Computed values

* ReSeTe (F-43m): MACE-MPA-0 (machine-learned potential) bulk modulus B 80 GPa
* SnReS4 (Pmma), sheet, 1 layer: r2SCAN+rVV10 work function 3.5 eV
* SnGe (C2/m): r²SCAN (remark: doubtful) Fermi-surface average of vF 9.167 10⁵ m/s
* RhAgF5 (No. 15), neutral missing fluorine atom (site 3 of 3), 28-atom supercell, referenced to the pure elements: HSE06 (remark: doubtful: it includes the strain energy of another functional's geometry) E_f 2.5 eV
* Mg2IrSi2 (P4/mbm), (100) surface, 15.5 Å film: MS1 density of electronic states g(E) within roughly 0.2 eV on either side of the Fermi level 0.357 states/eV per atom
* Pb2Sn4SSe5 (P1), Cl substituting for Se (site 3 of 5), 1 in 10: HSE06 energy of substitution 0.0 eV
* ScLuS2Br2, neutral lutetium on the scandium site in a sheet, 36-atom supercell, referenced to the pure elements: BEEF-vdW (remark: doubtful: it includes the strain energy of another functional's geometry) E_f -0.4 eV
* Rh4Sc5La (No. 123): HSE06 (remark: doubtful: it includes the strain energy of another functional's geometry) ΔEf -1.0 eV/atom
* RuFe3Ca2Si2P2 (No. 5): PET-OMat-S (machine-learned potential) cell volume per atom 15 Å³/atom
* TlTaSe3 (Pnma), (001) surface, 7.4 Å film: PBEsol IP 5.0 eV
* Sn6Pd4La (001) (No. 121), 15.0 Å slab: HSE06 density of electronic states g(E) within roughly 0.2 eV on either side of the Fermi level 0.357 states/eV per atom
* MoWTa2C4 (No. 156), neutral missing carbon atom (next to 3 Mo and 3 Ta), 32-atom supercell, referenced to the pure elements: r2SCAN+D3(BJ)-ATM+SOC (remark: doubtful: it includes the strain energy of another functional's geometry) E_f 1.6 eV